DFT results

Crystal & Symmetry & System & Theory & Remark & Result & observed \\
\hline
cubic La$_3$SnC & Pm$\bar{3}$m & - & r2SCAN+rVV10 & - & net magnetization 0.00 Bohr magnetons per atom & - \\
orthorhombic PtZnGe & Pnma & - & r²SCAN & - & D$_{calc}$ 11.35 g/cc; energy relative to the most stable decomposition products 129 meV/atom; cohesive energy E$_c$ 3.98 eV atom⁻¹; DOS at E$_F$ 0.34 per eV per atom & - \\
orthorhombic CaVO3 & Pnma & - & r²SCAN & - & ρλ 26.9 10⁻¹⁶ Ω m²; ρ$_{0λ}$ along the optimal transport axis 20.9 10⁻¹⁶ Ω m²; ρ × λ (worst-case axis) 37.0 10⁻¹⁶ Ω m²; majority-minus-minority spin polarisation of the current 100 % & - \\
rhombohedral Ta$_2$Fe$_3$Be & R$\bar{3}$m & - & r²SCAN & - & D$_{calc}$ 11.77 g/cc; energy relative to the most stable decomposition products -29 meV/atom; cohesive energy E$_c$ 5.78 eV atom⁻¹; DOS at E$_F$ 0.59 per eV per atom & - \\
monoclinic Mg$_2$Sn$_2$AsP$_3$ & C2 & - & r2SCANh, of the electrons alone, at long wavelengths & - & birefringence 0.097; real part of the refractive index 2.831 & - \\
BaGa2SiS6 & P1 & - & r²SCAN & - & calculated Kane energy at the minimum direct band gap 0.13 eV & - \\
Cu2SnTe2S & Imm2 & - & r²SCAN & - & V/N 25.6 Å^3/atom & - \\
monoclinic Zr$_5$TaC$_6$ & C2/m & - & r²SCAN & - & clean-limit coherence length (r2SCAN) 4832 nm; defect-free London length λ$_L$ with the r2SCAN functional 51 nm; r2SCAN-calculated λ × mean-squared phonon energy 870 meV²; α²F-weighted log-average phonon energy from r2SCAN 37.9 meV & - \\
orthorhombic Na$_4$AgF$_5$ & Immm & - & r²SCAN & - & modulus of rigidity 27 GPa; E 69 GPa & - \\
orthorhombic MnCoSi & Pnma & - & phonons alone in PBEsol, with the spins held in order, at 300 K & - & electron MFP for e-ph scattering ℓ$_e$-ph(300 K) 5.8 nm; phonon-limited electrical resistivity at 300 K 55.61 μΩ cm & - \\
HfTe & P4/nmm & - & r2SCAN+rVV10 & - & formation energy -0.80 eV atom⁻¹ & - \\
γ-In2Se3 & P61 & - & r2SCAN's bands fitted to HSE06's (with spin-orbit coupling) & - & E$_g$ used (HSE06+SOC) 1.86 eV & - \\
SrPd3Bi2 & C2/m & (20-1) surface & r2SCAN+rVV10 & - & surface energy per unit area 0.84 J/m² & - \\
tetragonal Ca$_2$FeAlPO$_3$ & P4/nmm & - & r²SCAN & - & net magnetization 0.00 Bohr magnetons per atom & - \\
Cu2NiO2 & C2/c & - & Boltzmann equation in r2SCAN+U & without scattering by spins & ratio of κ$_{ph}$ along the most conductive direction to that along the least conductive (300 K, Boltzmann equation, r²SCAN+U) 2.74; smallest principal value of the lattice thermal conductivity tensor at 300 K from the Boltzmann transport equation with r²SCAN+U 3.21 W/m-K; Tr(κ$_{ph}$)/3 at 300 K from the phonon Boltzmann equation at the r2SCAN+U level 5.52 W/m-K & - \\
monoclinic BaSrLuBiO$_6$ & Pc & - & Boltzmann equation in r2SCAN & - & proportion of κ$_L$ due to wave-like phonon tunnelling at 300 K (Boltzmann equation, r2SCAN) 18.14 %; κ$_L$,max/κ$_L$,min at 300 K (r2SCAN, BTE) 1.06; lattice thermal conductivity along the least conductive direction at 300 K (BTE, r2SCAN) 2.42 W/m-K; mean ratio of phonon line width to phonon frequency at 300 K (DFT-BTE, r2SCAN) 3.55 %; Tr(κ$_L$)/3 (r2SCAN, T = 300 K) 2.5 W/m-K & - \\
hexagonal SrNi$_6$Ge$_4$ & P$\bar{6}$m2 & - & r²SCAN & - & V/N 13.9 Å^3/atom & - \\
tetragonal Co$_9$Ge$_4$B$_2$ & I$\bar{4}$2m & - & r²SCAN & - & percentage of the positive CTE contribution offset by negative-Grüneisen modes at 300 K (r2SCAN) 0.00 %; mean linear thermal expansion coefficient at 300 K within the full quasi-harmonic approximation (r2SCAN) 13.0 ppm/°C; thermal stress σ$_{th}$ per kelvin on Si (α from r2SCAN) 3.33 MPa/K & - \\
orthorhombic CuNb$_2$O$_6$ & Pbcn & - & r2SCAN+U with independent particles and r2SCAN+U's gap, where absorption reaches 1 per μm & by direct transitions alone, 0.09 eV above the indirect gap & photon energy at α = 1 × 10⁴ cm⁻¹ 2.43 eV & - \\
Cd2Sn2SbP3 & C2 & - & r2SCAN+rVV10 & - & V/N 27.2 Å^3/atom & - \\
Ti9GeO20 & C2/m & (10-1) surface & r²SCAN & - & ionization potential (IP) 7.74 eV & - \\
cubic Ni$_7$Cu & Fm$\bar{3}$m & - & r2SCAN, for the best-conducting or the mean polarisation & - & energy ħω_pl of the lowest plasma resonance (highest-conductivity or mean polarisation) 5.00 eV & - \\
AlB2-type TiB$_2$ & - & - & r2SCAN, with independent particles & - & 193 nm k value of the film 1.90; film refractive index at 193 nm 1.99 & - \\
orthorhombic YPdGa & Pnma & - & r2SCAN, for the best-conducting or the mean polarisation & above a zero of ε1 at 2.45 eV that is too damped to count & energy ħω_pl of the lowest plasma resonance (highest-conductivity or mean polarisation) 13.25 eV & - \\
CaBi2Nb2O9 & Cmc21 & - & r2SCAN+rVV10 & - & net magnetization 0.00 Bohr magnetons per atom & - \\
orthorhombic La$_2$InTe & Cmcm & - & r2SCAN+rVV10, at 300 K with vibrations & - & equilibrium volume at 300 K (r2SCAN + phonons) 33.67 Å^3/atom & - \\
orthorhombic Mg$_5$Ag$_2$ & Ibam & - & r²SCAN & - & bandwidth of hyperbolic dispersion 0.00 eV; chroma √(a*² + b*²) 1; CIELAB lightness 93; a* (redness/greenness) -1; b* 1; minimum ħω_p over polarizations 6.45 eV & - \\
(1 0 0)-oriented tetragonal TiW$_7$ surface & P4/mmm & - & r²SCAN & - & surface energy per unit area 3.38 J/m² & - \\
CaFe2O4-type CaCo$_2$O$_4$ & - & - & r2SCAN+U & - & V/N 9.3 Å^3/atom & - \\
rhombohedral NaOCN & R3m & - & HSE06+D3 & - & ion-clamped dielectric constant 2.13; frequency of the lowest Γ-point optical mode 127 cm-1; frequency of the highest optical mode at the Γ point (LO–TO splitting included) 2399 cm-1 & - \\
trigonal Cu$_2$SiSe$_3$ & P3$_1$ & - & r2SCAN+D4 & - & modulus of rigidity 31 GPa; E 82 GPa & - \\
X2-Sc2SiO5 & C2/c & - & r2SCAN0, of the electrons alone, at long wavelengths & - & birefringence 0.022; real part of the refractive index 1.807 & refractive index = 1.86 (monoclinic C2/c, single crystal, greatest principal value) \\